Zr4FeIr (I422), Ir-193 Moessbauer spectrometry / r²SCAN / ΔEQ(Ir) -2.76 mm/s / zz component of the Ir electric-field-gradient tensor in its principal axis system -17.9 ×10²¹ V/m² / asymmetry parameter η of the Ir EFG tensor 0.00
Hf6Cr5Si7 (Pnma) / r²SCAN / convex hull distance ΔE_hull 28 meV/atom
Hg2Sn3S8 (C2/m) / r2SCAN+rVV10 / zz component of the Hg electric-field-gradient tensor in its principal axis system 48.8 ×10²¹ V/m² / asymmetry parameter η of the Hg EFG tensor 0.04 / absolute value of eQV_zz/h at the mercury nucleus 457 MHz / highest Hg NQR frequency 228 MHz
Y2RuAuAl4 (Amm2), Au-197 Moessbauer spectrometry / r²SCAN / ΔEQ(Au) 2.11 mm/s / zz component of the Au electric-field-gradient tensor in its principal axis system 19.9 ×10²¹ V/m² / asymmetry parameter η of the Au EFG tensor 0.05
Pu2N2F7 (Cmmm) / r2SCAN+rVV10 / average Bader volume per Pu atom 17.2 Å^3 / average Bader volume per N atom 17.5 Å^3 / average Bader volume per F atom 16.1 Å^3
Ba4Bi5As2 (P2/m) / r2SCAN+rVV10 / luminous transmittance T_lum for a 10 nm thin film 39 %
FeRu4Ir4 (I4/mmm) / r²SCAN / zz component of the Ir electric-field-gradient tensor in its principal axis system 3.40 ×10²¹ V/m² / asymmetry parameter η of the Ir EFG tensor 0.31 / absolute value of eQV_zz/h at the iridium nucleus 67.0 MHz / highest Ir NQR frequency 34.0 MHz
Y5AlGe2 (I4/mcm) / r²SCAN / ħω_p 1.72 eV / r.m.s. Fermi speed 2.56 ×10⁵ m/s / figure of merit ρ0λ 46.9 ×10⁻¹⁶ Ω m² / lowest plasma frequency ωp 1.42 eV / maximum plasma energy ħω_p 1.85 eV / ρλ product along the best axis 42.1 ×10⁻¹⁶ Ω m²
Nd2US5 (Pnma) / r²SCAN (remark: 4f levels left out) / spin-orbit-corrected formation energy per atom -2.214 eV atom⁻¹
Sc4AuC2Bi (P-6m2) / r²SCAN / zz component of the Au electric-field-gradient tensor in its principal axis system 2.09 ×10²¹ V/m² / asymmetry parameter η of the Au EFG tensor 0.00 / absolute value of eQV_zz/h at the gold nucleus 27.7 MHz / highest Au NQR frequency 13.8 MHz
YFe4Si2 (Pnnm) / r2SCAN + spin-orbit coupling / orbital moment μL of Y for b-axis magnetisation -0.009 Bohr magnetons / orbital moment μL of Si for b-axis magnetisation -0.003 Bohr magnetons / local orbital moment on Y for spin quantisation along the a axis -0.011 Bohr magnetons / local orbital moment on Si for spin quantisation along the a axis -0.002 Bohr magnetons
Sr3Pt2Bi3 (Cmcm) / r2SCAN+rVV10 / zz component of the Pt electric-field-gradient tensor in its principal axis system 12.8 ×10²¹ V/m² / asymmetry parameter η of the Pt EFG tensor 0.34
FeNiIr4Ga2 (P4/mmm) / r²SCAN / zz component of the Ir electric-field-gradient tensor in its principal axis system 0.40 ×10²¹ V/m² / asymmetry parameter η of the Ir EFG tensor 0.98 / absolute value of eQV_zz/h at the iridium nucleus 7.82 MHz / highest Ir NQR frequency 4.49 MHz
MnMoSe4 (P-6m2) / r2SCAN+rVV10 / one-dimensional rms displacement of Mn atoms at 298 K 0.090 Å / one-dimensional rms displacement of Mo atoms at 298 K 0.072 Å / one-dimensional rms displacement of Se atoms at 298 K 0.087 Å
AuZnSb2 (Cm), Au-197 Moessbauer spectrometry / r²SCAN / ΔEQ(Au) -2.30 mm/s / zz component of the Au electric-field-gradient tensor in its principal axis system -21.7 ×10²¹ V/m² / asymmetry parameter η of the Au EFG tensor 0.01
FeCo3B4 (Pm) / r2SCAN + spin-orbit coupling / magnetocrystalline anisotropy K 0.22 MJ/m³ / magnetic anisotropy energy (MAE) 0.083 meV per magnetic atom
SrAuZn11 (C2/m) / r²SCAN / zz component of the Au electric-field-gradient tensor in its principal axis system -2.44 ×10²¹ V/m² / asymmetry parameter η of the Au EFG tensor 0.18
Rb2KIrF6 (C2/m) / r²SCAN / zz component of the Ir electric-field-gradient tensor in its principal axis system 0.64 ×10²¹ V/m² / asymmetry parameter η of the Ir EFG tensor 0.38 / absolute value of eQV_zz/h at the iridium nucleus 12.7 MHz / highest Ir NQR frequency 6.48 MHz
interface between a-Sc0.9Ti0.1O1.55 and GaN / r2SCAN with hybrid band edges (remark: a learned potential made the glass; this method failed a lab check: barrier for electrons) / CBO (barrier for electrons) 1.472 eV
Mn4SnH2Si4B2O18 (P-1) / r2SCAN + spin-orbit coupling / magnetocrystalline anisotropy K 0.030 MJ/m³ / magnetic anisotropy energy (MAE) 0.016 meV per magnetic atom
CaLa2Pt4Ge3 (P-4m2) / r²SCAN / elastic constant C44 8.1 GPa
Mg2CuAu4 (I4/mmm) / r²SCAN / zz component of the Au electric-field-gradient tensor in its principal axis system 23.5 ×10²¹ V/m² / asymmetry parameter η of the Au EFG tensor 0.55 / absolute value of eQV_zz/h at the gold nucleus 311 MHz / highest Au NQR frequency 163 MHz
CrGeVO6 (P42nm) / r2SCAN + spin-orbit coupling / magnetocrystalline anisotropy K -0.067 MJ/m³ / magnetic anisotropy energy (MAE) -0.037 meV per magnetic atom
ordered CuGa0.5Al0.5Se2 (I-42m) / GW (G0W0 from r2SCAN) / calculated Eg^dir 1.45 eV / calculated band-gap energy (incl. SOC) 1.42 eV / calculated smallest direct gap including spin–orbit coupling (SOC) 1.42 eV [experiment: CuGa0.5Al0.5Se2 (alloy): band gap 2.21 eV (single crystal, 10 K, from A exciton series, wavelength-modulated reflectivity)]
Sr3YbRhO6 (R-3c) / r²SCAN / n(Yb 5d) per atom summed over filled states 1.2 / occupied Yb 5d band center relative to the valence band maximum -3.43 eV / n(Yb 4f) per atom summed over filled states 13.1 / occupied Yb 4f band center relative to the valence band maximum -1.38 eV / n(Rh 4d) per atom summed over filled states 7.3 / occupied Rh 4d band center relative to the valence band maximum -2.48 eV
Ba4Mn2O7 (Cmce) / r2SCAN + spin-orbit coupling / orbital contribution to the Mn magnetic moment with spins oriented along the c axis -0.011 Bohr magnetons / orbital moment μL of Mn for b-axis magnetisation -0.009 Bohr magnetons
hexagonal BaTiSi3O9 (11-20) grown on orthorhombic FeSe2 (001) / r2SCAN+rVV10 with HSE06 band edges / Ev(BaTiSi3O9) - Ev(FeSe2) -3.17 eV / Ec(BaTiSi3O9) - Ec(FeSe2) 0.34 eV
FeRh2Ir (Cmmm) / r²SCAN / absolute value of eQV_zz/h at the iridium nucleus 61.2 MHz / highest Ir NQR frequency 30.8 MHz
K3Na2AlF9 (P-3m1) / HSE06 / largest magnitude of the magnetisation integrated over one F-centred atomic sphere 0.35 Bohr magnetons
orthorhombic indium orthovanadate, O vacancy defect (Va_O), 8f site at (0, 0.25, 0.05) / DD-RSH-CAM / (+2/+1) charge transition level above the VBM 3.18 eV / (+2/+1) charge transition level below the CBM 3.19 eV
two-layer pseudowollastonite (monocalcium silicate), p-type conduction / r2SCAN + spin-orbit coupling / peak relaxation-time-normalized power factor at 300 K 11 ×10¹⁰ W/(m K² s) / peak relaxation-time-normalized power factor at 600 K 16 ×10¹⁰ W/(m K² s) / peak relaxation-time-normalized power factor at 900 K 17 ×10¹⁰ W/(m K² s)
rhombohedral Ba3As2O8 (0001) grown on rhombohedral Bi2Te3 (0001) / r2SCAN+rVV10 with HSE06 band edges / Ev(Ba3As2O8) - Ev(Bi2Te3) -0.92 eV / Ec(Ba3As2O8) - Ec(Bi2Te3) 5.26 eV